[r2SCAN] ordered GeSe₀.₂₅Te₀.₇₅ (space group No. 13): direction-averaged hole mass m_h (harmonic mean) = 0.086 m0
[PBEsol] Al₃Ga₂NP₄ (space group No. 44): direction-averaged hole mass m_h (harmonic mean) = 0.404 m0, mixing enthalpy with respect to Imm2 Ga₅NP₄ and Imm2 Al₅NP₄ = 22.37 meV/atom
[r2SCAN+D4] In₂S₂Se (space group No. 166): direction-averaged hole mass m_h (harmonic mean) = 0.759 m0
[GLLB-SC] Ta2O5 (space group C2/m): direction-averaged hole mass m_h (harmonic mean) = 1.385 m0
[r2SCAN+rVV10] Cu2ZrSSeTe (space group C2/m): direction-averaged hole mass m_h (harmonic mean) = 0.316 m0
[HSE06+D3] BaSrSI₂ (space group No. 1): direction-averaged hole mass m_h (harmonic mean) = 0.996 m0, mixing enthalpy with respect to R3̄m Sr₂SI₂ and R3̄m Ba₂SI₂ = 6.367 meV/atom
[WC] Mg₂CdHgTe₂Se₂ (space group No. 1): direction-averaged hole mass m_h (harmonic mean) = 0.256 m0, mixing enthalpy with respect to I4̄ Mg₂CdHgTe₄ and I4̄ Mg₂CdHgSe₄ = 5.553 meV/atom
[r2SCAN+D3(BJ)] HfZrSSe₃ (space group No. 8): direction-averaged hole mass m_h (harmonic mean) = 0.589 m0
[OFR2] SrAu₂SnSe₄ (space group No. 23): direction-averaged hole mass m_h (harmonic mean) = 0.489 m0
[LDA] MgZnSi₂Sb₂As₂ (space group No. 5): direction-averaged hole mass m_h (harmonic mean) = 0.145 m0, mixing enthalpy with respect to I212121 MgSiSbAs and I212121 ZnSiSbAs = 9.875 meV/atom
[MS1] NaH₃O₂ (space group No. 61), freestanding sheet, 2 layers (remark: doubtful): direction-averaged hole mass m_h (harmonic mean) = 6.955 m0
[GLLB-SC] ordered Ba₀.₅Sr₀.₅Cl₂ (space group No. 166): direction-averaged hole mass m_h (harmonic mean) = 1.417 m0